First-principles data

| formula | space group | functional | lowest optical phonon at the zone centre (negative if imaginary) [cm⁻¹] |
|---|---|---|---|
| tetragonal WO3 | P4/ncc | PET-OMAD-S (machine-learned potential) | -38.68 |